Computed values

Compound & Space group & Functional & Sn-site bond length averaged over the 3 nearest neighbours [Å] \\
\hline
BaSn4Sr & P2/m & DFT-r2SCAN & 2.935 \\
Ba3Ga4Sn2 & C2/m & DFT-r2SCAN & 2.698 \\